Simulation summary

crystal; case; functional; remark; electronic energy of the product complex relative to the separated reactants [kJ/mol]
aqueous SiH(NH₂)₂-NHSiH₃ + H₃O⁺ reaction (acid hydrolysis of the Si–N bond, cluster model of hydrogen-rich nitride or polysilazane); 3 further explicit waters, etchant at 1 mol/L, associative path; ωB97M-V/SMD//B3LYP-D4; this method missed its lab check; -189.6
the aqueous cleavage of the Si-O bond of Si(OSiH3)(OH)2-OSiH3 (a cluster model of SiO2) by HF; 2 further explicit waters, etchant at 1 mol/L, associative path; ωB97M-V/SMD//B3LYP-D4; this method missed its lab check; -49.6
aqueous cleavage of the Si-O bond of Si(CH3)(OH)2-OSiH3 (a cluster model of a low-k organosilicate) by HF with acetic acid; 3 further explicit waters, etchant at 1 mol/L, its parts already together, associative path; ωB97M-V/SMD//B3LYP-D4; this method missed its lab check; -57.4
Mo–O bond cleavage in MoO₂(OH)-OMoO₂OH (a cluster model of MoO₃) by HCl in aqueous solution; 3 further explicit waters, etchant at 1 mol/L, its parts already together, a path on which the metal first binds the new group; ωB97M-V/SMD//B3LYP-D4; "this method missed its lab check; includes the metal's uptake of water; the metal may hold too few waters; forms with a further bridge, which can be much lower, were left out"; -49.3
the aqueous cleavage of the Si-N bond of Si(NHSiH3)2(NH2)-NHSiH3 (a cluster model of silicon nitride) by HF; 3 further explicit waters, etchant at 1 mol/L, associative path; ωB97M-V/SMD//B3LYP-D4; this method missed its lab check; -147.3
etch reaction of Si(SiH₃)(OH)₂-SiH₃ with NH₄⁺/F⁻ (silicon cluster model, Si-Si bond breaking, aqueous); 3 further explicit waters, etchant at 1 mol/L, its parts already together, associative path; ωB97M-V/SMD//B3LYP-D4; this method missed its lab check; -145.8
cleavage of the Si–O bond in Si(CH₃)(OH)₂-OSi(OH)₃, a molecular model of low-k organosilicate glass, by the HF₂⁻ ion in water; 3 further explicit waters, etchant at 1 mol/L, associative path; ωB97M-V/SMD//B3LYP-D4; this method missed its lab check; -83.2
Si–O bond-breaking reaction of the SiO₂ model cluster Si(OH)₃-OSi(OH)₃ with AcOH in water; 3 further explicit waters, etchant at 1 mol/L, associative path; ωB97M-V/SMD//B3LYP-D4; this method missed its lab check; -30.3
Si–O bond-breaking reaction of the SiO₂ model cluster Si(OH)₂F-OSiH₃ with HF and AcOH in water; 3 further explicit waters, etchant at 1 mol/L, its parts already together, associative path; ωB97M-V/SMD//B3LYP-D4; this method missed its lab check; -47.7
aqueous cleavage of the Si-Si bond of Si(AsH2)(SiH3)(OH)-SiH3 (a cluster model of silicon with arsenic) by HF2⁻; 3 further explicit waters, etchant at 1 mol/L, associative path; ωB97M-V/SMD//B3LYP-D4; this method missed its lab check; -156.6
neutral aqueous hydrolysis of the Si-O bond in the HSQ model cluster SiH(OSiH₃)₂-OSiH₃; 3 further explicit waters, in pure water, associative path; ωB97M-V/SMD//B3LYP-D4; this method missed its lab check; -22.3
aqueous cleavage of the Si-O bond of Si(OH)2-O in the ring Si(OH)2O(SiH2O)2 (a cluster model of strained SiO2) by HF with H3O⁺; 3 further explicit waters, etchant at 1 mol/L, its parts already together, associative path; ωB97M-V/SMD//B3LYP-D4; this method missed its lab check; -69.4
Si–Si bond scission by OH⁻ in water for the silicon model cluster Si(OH)₃–SiH₃; 2 further explicit waters, etchant at 1 mol/L, associative path; ωB97M-V/SMD//B3LYP-D4; this method missed its lab check; -183.7
breaking of the Si-N bond by H₂F₃⁻(aq) in SiN_x modeled as the cluster Si(NH₂)₂(OH)-NHSiH₃; 3 further explicit waters, etchant at 1 mol/L, associative path; ωB97M-V/SMD//B3LYP-D4; this method missed its lab check; -158.6
water-induced splitting of the Si–N linkage of Si(NHSiH₃)₂(NH₂)-NHSiH₃ (a molecular model of silicon nitride) in aqueous media; 3 further explicit waters, in pure water, associative path; ωB97M-V/SMD//B3LYP-D4; this method missed its lab check; -93.9
the aqueous cleavage of the Si-C bond of Si(OH)3-C(SiH3)3 (a cluster model of SiC or SiCO) by HF2⁻; 3 further explicit waters, etchant at 1 mol/L, associative path; ωB97M-V/SMD//B3LYP-D4; this method missed its lab check; -138.8
Si–N bond cleavage in Si(CH₃)₂(NH₂)-NHSiH₃ (a cluster model of SiCN) by HF in aqueous solution; 3 further explicit waters, etchant at 1 mol/L, associative path; ωB97M-V/SMD//B3LYP-D4; this method missed its lab check; -121.3
the aqueous cleavage of the Si-N bond of SiF3-NHSiH3 (a cluster model of silicon nitride) by water (helped by acetic acid); 3 further explicit waters, etchant at 1 mol/L, associative path; ωB97M-V/SMD//B3LYP-D4; this method missed its lab check; -117.1
H₃O⁺-assisted cleavage of the Si–N bond of SiF₃-N(SiH₃)₂ (a Si3N4 model cluster) by HF in water; 3 further explicit waters, etchant at 1 mol/L, its parts already together, associative path; ωB97M-V/SMD//B3LYP-D4; this method missed its lab check; -108.1
Ge wet-etch step modeled by Ge-Ge cleavage of the Ge(OH)₃-GeH₃ cluster with F⁻(aq); 3 further explicit waters, etchant at 1 mol/L, associative path; ωB97M-V/SMD//B3LYP-D4; this method missed its lab check; -53.3
aqueous cleavage of the Sn-O bond of Sn(CH3)(OH)2-OSn(OH)2CH3 (a cluster model of a tin-oxo resist) by H2O2 (keeping its O-O bond); 3 further explicit waters, etchant at 1 mol/L, a path on which the metal first binds the new group; ωB97M-V/SMD//B3LYP-D4; "this method missed its lab check; includes the metal's uptake of water; the metal may hold too few waters; forms with a further bridge, which can be much lower, were left out"; -62.9
HF/HCl-induced Si–O scission in Si(OSiH₃)F₂-OSiH₃ (a cluster mimicking SiO₂) in aqueous medium; 3 further explicit waters, etchant at 1 mol/L, its parts already together, associative path; ωB97M-V/SMD//B3LYP-D4; this method missed its lab check; -36.7
aqueous oxidation of the Si-Si bond of SiH2(OH)-SiH2CH3 (a cluster model of carbon-doped silicon) by peracetic acid; 3 further explicit waters, etchant at 1 mol/L, multistep oxidation; ωB97M-V/SMD//B3LYP-D4; this method missed its lab check; -601.8
aqueous-phase H₂O₂ oxidation of the Si(SiH₃)(OH)₂-SiH₃ cluster model of Si at its Si-Si bond; 3 further explicit waters, etchant at 1 mol/L, multistep oxidation; ωB97M-V/SMD//B3LYP-D4; this method missed its lab check; -594.2